{"formula": "delta-WN", "sg": "P-6m2", "case": "(11-20) surface, 8.6 Å film", "xc": "WC", "density of states within about 0.2 eV of the Fermi level [states/eV per atom]": 0.515}
{"formula": "ZrTiSi4", "sg": "Amm2", "xc": "GGA-PBEsol", "density of states within about 0.2 eV of the Fermi level [states/eV per atom]": 0.238}